Calculated properties

With r2SCAN shifted to the HSE06 gap, we obtain for Al2O3 (space group C2/c) a direct absorption edge (α = 1 μm⁻¹) of 6.69 eV, a theoretical absorption onset relative to the band gap of 0.15 eV, a direct absorption edge (α = 10 μm⁻¹) of 8.15 eV, an α_dir(589 nm) of 0.00 per μm and an ideal solar cell efficiency η (thickness L = 0.5 μm, direct absorption) of 0.0 %.

With r2SCAN+SOC, we obtain for orthorhombic Na3Ca2SbO6 (space group Fddd) a SOC-induced valence-band spin splitting of 0.00 meV, a linear-in-k valence-band spin-splitting parameter of 0.00 eV Å, a conduction-band spin splitting of 0.00 meV and a conduction-band spin-splitting constant α of 0.00 eV Å.

With r2SCAN+rVV10, we obtain for orthorhombic Cs2AgBr2F2 (space group Cmce) an electron DOS mass m_de of 13 m_0, a conduction band effective density of states N_c at 300 K of 1.2e+21 cm^-3, an energy of the next same-spin conduction band above the lowest conduction band of 0.00 eV, a hole effective mass m_h* of 7.3 m_0, a valence-band density-of-states effective mass of 7.1 m_0 and an effective density of states at the valence band edge at 300 K of 4.7e+20 cm^-3.

Calculations on monoclinic EuThSi2O7 (space group C2) with r2SCAN meta-GGA yield an E(VB) − E(VB−1) in the spin channel of the valence-band maximum of 0.00 eV.